compound & symmetry & case & functional & γ$_{surf}$ [J/m2] \\
\hline
(10$\bar{1}$0)-oriented AuV$_6$ surface & R$\bar{3}$ & d$_{slab}$ = 6.4 Å & PET-OMAD-S (machine-learned potential) & 2.29 \\